Simulation summary

According to r2SCAN+rVV10, a (01-15)-oriented surface of LiBeSb in R3m has a surface energy of 0.85 J/m².

At the r2SCAN+rVV10 level, the (010) surface of Zn9Ga4Te11 in Pm shows a surface energy of 0.45 J/m².

According to DFT (r2SCAN), a (120)-oriented surface of RbBa₂Al₅Si₃O₁₆ in P1 (remark: may be polar) has a surface energy of 1.31 J/m².

According to DFT (r2SCAN), a (10-10)-oriented surface of LuGaO₃ in P6₃cm has a surface energy of 1.25 J/m².

According to DFT (r2SCAN), a (10-17)-oriented surface of MgHfS₃ in R3c has a surface energy of 0.70 J/m².

According to DFT (r2SCAN), a (310)-oriented surface of Mn₃Al₄Ge₂ in Fdd2 has a surface energy of 1.19 J/m².

According to r2SCAN+rVV10, a (11-1)-oriented surface of Rb₃KLi₂Y₂(O₂)F₁₀ in C2/c has a surface energy of 0.47 J/m².

At the r2SCAN+rVV10 level, the (511) surface of pyrite-type ZnSe2 in Pa-3 (remark: may be polar) shows a surface energy of 0.52 J/m².